| formula | space group | system | method | remark | result |
|---|---|---|---|---|---|
| trigonal strontium silver telluride (SrAg₂Te₂) | P3̄m1 | - | r2SCAN+SOC | doubtful: it includes the strain energy of another functional's geometry | heat of formation -0.86 eV per atom |
| tetragonal intermetallic Pd₆AgBi | P4/mmm | neutral bismuth interstitial, supercell size: 32 atoms, reference: pure elements | rev-vdW-DF2 | doubtful: it includes the strain energy of another functional's geometry | formation energy 4.71 eV |
| tetragonal Ti₆CON | P4₂nm | - | MACE-MPA-0 (machine-learned potential) | - | volume 12.6 Å^3/atom |
| Ga3B5N4As4 | Cm | neutral Ga-on-As antisite (site 3 of 4), 32-atom cell | r²SCAN | - | density of states N(E) averaged over approximately E_F ± 0.4 eV 0.086 states/eV per atom |
| tetragonal intermetallic ZrMo₄ | I4/m | - | MACE-MPA-0 (machine-learned potential) | - | volume 16.7 Å^3/atom |
| orthorhombic intermetallic WNi₂ | Immm | (110) face, 8.5 Å slab | PET-OMat-S (machine-learned potential) | - | surface formation energy 2.46 J/m2 |
| CaNi2SiAs | I4mm | (100) surface, 6.0 Å film | PBEsol | - | density of states N(E) averaged over approximately E_F ± 0.2 eV 0.669 states/eV per atom |
| tetragonal intermetallic FePd₂Zn | P4/mmm | (110) face, 5.9 Å slab | HSE06 | - | calculated E_gap 0.00 eV |
| GdCu2Si2 | I4/mmm | (100) surface, 4.0 Å film | PBEsol | - | DOS spin polarization near E_F -11.27 %; maximum spin magnetic moment on a single atom 6.768 μ_B |
| tetragonal CsHS | I4/m | bismuth incorporated on the sulfur sublattice, on 1 of 8 sublattice sites | PBEsol | - | energy of substitution 3.19 eV |
| orthorhombic Ag₂CdSiS₄ | Pmn2₁ | - | CAM-B3LYP | - | energy at which optical absorption first reaches 10 per micrometre 6.389 eV; reflectance (589 nm) 12.16 %; index of refraction n for 589 nm light 2.071; imaginary refractive index (589 nm) 0.000; index of refraction n for 193 nm light 2.668; imaginary refractive index (193 nm) 0.158 |
| CaZn6Ge2 | P4/mmm | - | r²SCAN | - | volume 16.9 Å^3/atom |